Within r2SCAN, LaMgSb2 [P4/nmm] is found to have a bulk modulus of 52 GPa.

rock-salt TiC was studied in PBEsol, where its formation energy equals -0.9 eV/atom. In experiments on it, the formation enthalpy is -184.5 kJ/mol (298 K).

Within r²SCAN+rVV10, ZrGe₁₆Si₁₅S₄₈ [#1] is found to have a volume of 24 Å³/atom.

Within r2SCAN, Pu2Al3Ge [R-3m] is found to have a density of 8.99 g/cm³, an energy above competing phases of -8 meV/atom, a cohesive energy of 4.04 eV/atom and a states at Fermi level of 0.77 per eV per atom.